- Pd8Mn2Ta (C2/m): r²SCAN electrons per atom (filled shells, Ta 5d) 3.6, band centre from the Fermi level (filled shells, Ta 5d) -3.36 eV, electrons per atom (filled shells, Mn 3d) 5.4, band centre from the Fermi level (filled shells, Mn 3d) -3.28 eV, electrons per atom (filled shells, Pd 4d) 9.3, band centre from the Fermi level (filled shells, Pd 4d) -3.11 eV
- Y8ZnTe4S3 (R-3m): r2SCAN+rVV10 electrons per atom (filled shells, Y 4d) 2.2, band centre from the Fermi level (filled shells, Y 4d) -3.01 eV, electrons per atom (filled shells, Zn 3d) 9.9, band centre from the Fermi level (filled shells, Zn 3d) -7.16 eV, electrons per atom (filled shells, Te 5s) 1.6, band centre from the Fermi level (filled shells, Te 5s) -12.47 eV